First-principles data

Q: What does r²SCAN with HSE06 band edges give for a vacant silicon site (VSi) in monoclinic Mg<sub>2</sub>Si<sub>2</sub>AsP<sub>3</sub> (No. 5) (remark: further charges may be stable)?
A: The (+2/+1) charge transition level above the VBM is 0.68 eV, the (+2/+1) charge transition level below the CBM is 1.25 eV, the (+1/0) charge transition level above the VBM is 0.82 eV, the (+1/0) charge transition level below the CBM is 1.11 eV, the (0/-2) charge transition level above the VBM is 1.87 eV and the (0/-2) charge transition level below the CBM is 0.06 eV.

Task: estimate the r2SCAN result for the (100) surface of tetragonal Hf<sub>5</sub>Si<sub>4</sub> (No. 92) (outermost layer Si, subsurface a half layer of Hf and Hf<sub>2</sub>Si).
Answer: Δz of surface Si (positive away from the slab center) 0.03 angstrom

Task: estimate the r²SCAN with HSE06 band edges result for Al vacancy in AgCuAl2O4 (P-6m2) (in the growth that favours it most) (remark: further charges may be stable).
Answer: E<sub>form</sub> at the VBM (q = -2) 5.94 eV and E<sub>form</sub> at the VBM (q = -3) 6.64 eV

Q: What does r²SCAN+rVV10 with HSE06 band edges give for a chlorine-on-oxygen substitution (Cl<sub>O</sub>) in orthorhombic V<sub>2</sub>O<sub>5</sub> (No. 62) (site 4c at 0.29 0.25 0.88)?
A: The number of unpaired electrons (q = +1) is 0.00 and the number of unpaired electrons (q = 0) is 1.

Q: What does r²SCAN+rVV10 with HSE06 band edges give for a phosphorus-on-sulfur substitution (PS) in orthorhombic AsS (No. 60) (site 8d at 0.12 0.07 0.67, in the growth that favours it most) (remark: further charges may be stable)?
A: The energy of defect formation with the Fermi level at the gap centre is 0.76 eV.

Q: What does HSE06 give for the (110) surface of orthorhombic AlHg<sub>2</sub>CuTe<sub>4</sub> (No. 31) (outermost layer Al, subsurface Te, from the bulk band edges)?
A: The electron affinity (EA) is 4.18 eV.

Task: estimate the HSE06 result for the (110) surface of orthorhombic ZnSiN<sub>2</sub> (outermost layer ZnN, subsurface Zn, from the bulk band edges).
Answer: electron affinity (EA) 2.43 eV

Task: estimate the r²SCAN with HSE06 band edges result for a promethium-on-lithium substitution (PmLi) in tetragonal LiGeBO<sub>4</sub> (No. 82) (remark: further charges may be stable).
Answer: PL band width W(300 K) for hole capture by the 0 state 0.81 eV

Task: estimate the r2SCAN result for the (001) surface of TmFe2Si2 (I4/mmm) (ending in Si over 2 Fe).
Answer: work function 4.62 eV

Task: estimate the r2SCAN result for a disordered solid solution of Co<sub>0.733</sub>Rh<sub>0.267</sub>Ga (No. 221).
Answer: average Co–Ga nearest-neighbor distance 2.50 angstrom and average Rh–Ga nearest-neighbor distance 2.55 angstrom

Task: estimate the r2SCAN result for the (101) surface of Ba3Fe2O5Te (P4/mmm) (ending in half a plane of BaTe over O, from the bulk band edges).
Answer: IP 3.50 eV

Q: What does r²SCAN+rVV10 with HSE06 band edges give for a nitrogen-on-sulfur substitution (NS) in 1T-SnS<sub>2</sub>?
A: The ZPL position for hole capture by a center of charge -1 is 1.35 eV, the Franck–Condon shift for hole capture at charge -1 is 0.56 eV, the average phonon energy for hole capture in charge state -1 is 28 meV, the lower limit of the Huang-Rhys parameter for hole capture at q = -1 is 20.3, the classical hole capture barrier from the configuration coordinate diagram (initial charge -1) is 0.28 eV and the free-to-bound emission peak (radiative hole capture, initial q = -1) is 0.79 eV.

Q: What does r²SCAN with HSE06 band edges give for a vacant germanium site (VGe) in orthorhombic Cd<sub>2</sub>GeP<sub>4</sub> (No. 62) (remark: further charges may be stable)?
A: The (+2/0) charge transition level above the VBM is 0.30 eV, the (+2/0) charge transition level below the CBM is 0.97 eV, the (0/-1) charge transition level above the VBM is 1.10 eV, the (0/-1) charge transition level below the CBM is 0.16 eV, the (-1/-2) charge transition level above the VBM is 1.24 eV and the (-1/-2) charge transition level below the CBM is 0.03 eV.

Task: estimate the r²SCAN with HSE06 band edges result for an aluminum-on-silicon substitution (AlSi) in orthorhombic La<sub>2</sub>SiO<sub>4</sub>Se (No. 57).
Answer: number of unpaired electrons (q = +1) 0.00, number of unpaired electrons (q = 0) 1 and number of unpaired electrons (q = -1) 0.00

Q: What does r2SCAN give for the tantalum-scandium pair (TaHf–ScHf) in monoclinic ZrHfO<sub>4</sub> (No. 7) (an ordered alloy) (remark: some electrons of Sc_Hf–Ta_Hf(-4) may be the host's own)?
A: The (-1/-4) charge transition level above the VBM is 4.40 eV.

Q: What does r²SCAN+rVV10 give for the (10-13) surface of CsCu3S2 (P-3m1) (ending in half a plane of CsCu2 over S)?
A: The surface energy averaged over both terminations is 0.44 J/m2, the height of occupied surface states above the valence-band maximum (VBM) is 0.32 eV and the tensile surface stress averaged over both faces and all in-plane directions is 0.4 N/m.

Q: What does r2SCAN give for Ta<sub>i</sub> diffusion in rhombohedral Al<sub>2</sub>O<sub>3</sub> (No. 167) (corundum, q = +2, unpaired electrons: 1)?
A: The barrier to migration in the [0 0 1] direction is 2.78 eV and the migration barrier ΔE<sub>m</sub> in all three dimensions (upper limit) is 2.94 eV.

Q: What does r2SCAN give for the (110) surface of Ba2NiOsO6 (Fm-3m) (ending in 2 O over Ba2NiOsO2)?
A: The Δz of surface O (positive away from the slab center) is -0.13 angstrom.

Q: What does r²SCAN with HSE06 band edges give for Be vacancy in ZnBe2S3 (Fdd2) (site 8a at 0 0 0.5, in the growth that favours it most) (remark: further charges may be stable)?
A: The energy of defect formation with the Fermi level at the gap centre is 0.80 eV.

Q: What does r²SCAN with HSE06 band edges give for an aluminum interstitial (Al<sub>i</sub>) in orthorhombic AlGaN<sub>2</sub> (No. 26) (remark: further charges may be stable)?
A: The number of unpaired electrons (q = +3) is 0.00, the number of unpaired electrons (q = +1) is 0.00 and the number of unpaired electrons (q = 0) is 1.

Q: What does r²SCAN on a learned potential's paths give for O migration by the vacancy mechanism in YSc3O6 (Ia-3) (charge: -2, path: the easiest)?
A: The migration energy is 0.69 eV.

Q: What does r²SCAN+rVV10 with HSE06 band edges give for O on Te's site in wurtzite ZnTe (P63mc)?
A: The number of unpaired electrons (q = 0) is 0.00, the number of unpaired electrons (q = -1) is 1 and the number of unpaired electrons (q = -2) is 0.00.

Q: What does r2SCAN give for the (001) surface of Sr5Sn3 (I4/mcm) (ending in Sn over 2 Sr and, on the other side, ending in 2 Sr over SrSn2)?
A: The surface energy averaged over both terminations is 0.77 J/m2 and the tensile surface stress averaged over both faces and all in-plane directions is -0.4 N/m.

Q: What does r2SCAN give for the (100) surface of orthorhombic AlMo<sub>2</sub>W (No. 40) (outermost layer a half layer of Mo, subsurface WMoAl)?
A: The Δz of surface Mo (positive away from the slab center) is -0.15 angstrom.